Cu1 Sc1 Sr1 Te3 in P2_1/m, (010) slab, 10.5 Å thick layer by HSE06 -> calculated lowest direct band-gap energy E_dir 1.347 eV